{"compound": "ordered In0.4Ga0.4Al0.2N", "space_group": "Cm", "system": "carbon-for-nitrogen substitution (next to 2 Ga and 2 In), 1 in every 25 substituted", "method": "RS-DDH", "calculated widest gap near the Fermi level [eV]": 1.453, "calculated gap between filled and empty levels [eV]": 1.453, "net spin moment of the cell [μB]": 1, "largest spin moment on one atom [μB]": 0.404}
{"compound": "BiCuSrSe3", "space_group": "P-1", "system": "neutral interstitial xenon, 36-atom supercell", "method": "DD-r2SCANH", "calculated widest gap near the Fermi level [eV]": 1.362, "calculated gap between filled and empty levels [eV]": 1.362}